Calculated properties

| Crystal | Space group | System | Method | Remark | Result |
|---|---|---|---|---|---|
| KCr3Ir2S8 | C2/m | (001) slab | r2SCAN | - | specific surface energy 0.60 J/m^2 |
| OsGe2 (osmium digermanide) | C2/m | (20-1) slab | r2SCAN+rVV10 | - | electron work function 4.96 eV |
| PbGaF7 | Imma | - | G0W0@r2SCAN | - | calculated G₀W₀ gap 7.05 eV |
| LiSr4SbS3 | P63/mmc | - | r2SCAN+rVV10 | - | atomic volume 27.4 Å³ per atom |
| Al15GeTe8S16 | Cm | - | r2SCAN+rVV10 | the magnetic order is undecided | maximum local magnetic moment 0.18 μB; μ_0M_s 0.01 T; energy of the lowest non-ferromagnetic order relative to the ferromagnetic state 0.0 meV per magnetic atom |
| K3SbH2 | P4mm | - | r2SCAN+rVV10 | - | magnetic moment 0.00 μB/atom |
| Hf2Te | C2/m | - | r2SCAN | - | magnetic moment 0.00 μB/atom |
| ThZrN2 | R-3m | - | r2SCAN | - | weighted surface energy γ̄ (Wulff shape) 1.43 J/m^2; surface area fraction of the dominant form on the equilibrium crystal shape 90 %; flatness of the Wulff polyhedron 1; elongation of the equilibrium crystal shape 1.03; degree of sphericity of the equilibrium crystal habit 0.83; formation energy of a 5-nanometer particle -1.609 eV/atom |